DFT results

SevenNet-0 (machine-learned potential) predicts that Ti substituting for Y (site 2 of 4) in Y6PdNi (Pmc21) (1 in 24) has a ΔE_sub of 0.82 eV.